HSE06//r²SCAN+rVV10 run on hydroxylated α-Al2O3(0001), with 15.3 bridging OH per nm², after adsorbing 5.8 HCl per nm², 1.37 nm² cell finished: E_vac(modified) − E_vac(unmodified), each relative to the potential deep in the slab = 3.44 eV
r²SCAN+rVV10 run on initially bare Si(111), with adatoms and rest atoms (2×2), after adsorbing 11.7 H per nm², 1.53 nm² cell (remark: a rebuilt layer, which a real surface needn't reach; this method missed its lab check on level shifts) finished: E_vac(modified) − E_vac(unmodified), each relative to the potential deep in the slab = -0.25 eV
rev-vdW-DF2//r²SCAN+rVV10 run on HCl-adsorbed aminated monoclinic HfO2(001) (5.7 HCl/nm² on a surface with 3.8 bridging NH2/nm² and 3.8 bridging OH/nm²), 1.05 nm² cell (remark: a rebuilt layer, which a real surface needn't reach; the starting surface has a lower form) finished: E_vac(modified) − E_vac(unmodified), each relative to the potential deep in the slab = 0.81 eV
HSE06//r²SCAN+rVV10 run on rearranged form of α-cristobalite SiO2(101) with NH2, after replacing 4.9 NH2 per nm² by Cl, 1.63 nm² cell (remark: the surface is metastable, as it has a lower form) finished: E_vac(modified) − E_vac(unmodified), each relative to the potential deep in the slab = 2.13 eV
RPBE//r²SCAN+rVV10 run on hydroxylated bixbyite In2O3(111) with a bridging OH coverage of 3.4 per nm², in which 2.3 OH per nm² have been replaced by F, 1.78 nm² cell finished: E_vac(modified) − E_vac(unmodified), each relative to the potential deep in the slab = 0.98 eV